Calculated properties

Calculations on triclinic Na2LiInBr4Cl2 (space group P1, triclinic) with r²SCAN yield a static dielectric constant ε0 of 6.7.